[r2SCAN] cubic Y4Si3(100) surface (I-43d): γ_surf = 1.29 J/m^2
[r²SCAN+U] triclinic Y7GaCr8Te8O48 (P-1): crystal density = 5.55 g/cm³, energy above the convex hull of competing phases = 24 meV atom⁻¹
[r2SCAN] melilite-type Ba2ZnGe2O7(101) surface: Ead of NH3 on a metal(loid) cation = -1.09 eV
[r2SCAN] trigonal indium tellurate(11-20) surface (P321): γ_surf = 1.34 J/m^2
[r2SCAN] MoIr3 (P63/mmc): crystal density = 19.42 g/cm³, energy above the convex hull of competing phases = -68 meV atom⁻¹, cohesive energy (E_coh) = 7.11 eV per atom, DOS(EF) = 0.53 per eV per atom
[HSEsol] monoclinic La24BiIn7O48 (Cm): average volume per atom = 16.0 Å³/atom
[r2SCAN] orthorhombic Ta2Nb3 (Fmmm): net spin moment = 0.00 μB per atom
[a search for hops corrected in HSE06 (with a learned potential, which alone relaxed some or all structures)] rhombohedral ZnIn2SnO6 (R3), ion: O, by: vacancy, directions: 3 (remark: here with no correction for the supercell's size): V_O diffusion barrier E_mig for transport in all three directions at the HSE06 level = 1.18 eV